Calculated properties

(110) Ag3PTe4 surface (Pmn2_1, No. 31), thickness t = 11.3 Å; vdW-DF; computed E_gap 0.83 eV